First-principles data

According to PBEsol + non-self-consistent spin-orbit coupling on rescaled r2SCAN geometries, a free-standing 1.14 nm diameter [110] nanowire of PtAl2 [Fm-3m] (25 atoms per repeat, as Al16Pt9, 300 K, current along the wire) (remark: not checked against measurements) has a conductance in the ballistic limit (Fermi energy shifted by -0.2 eV) of 7.43 G₀, a conductance in the ballistic limit (Fermi energy shifted by -0.1 eV) of 6.01 G₀, a conductance in the ballistic limit (Fermi energy shifted by +0.1 eV) of 5.86 G₀ and a conductance in the ballistic limit (Fermi energy shifted by +0.2 eV) of 7.04 G₀.
According to RPBE on rescaled r2SCAN geometries, a free-standing 0.44 nm diameter [10-10] nanowire of Pt2Al3 [P-3m1] (7 atoms per repeat, as Al4Pt3, 300 K, current along the wire) (remark: not checked against measurements; partly reconstructed from the ideal cut) has a conductance in the ballistic limit (Fermi energy shifted by -0.2 eV) of 0.985 G₀, a conductance in the ballistic limit (Fermi energy shifted by -0.1 eV) of 0.615 G₀, a conductance in the ballistic limit (Fermi energy shifted by +0.1 eV) of 0.356 G₀ and a conductance in the ballistic limit (Fermi energy shifted by +0.2 eV) of 0.975 G₀.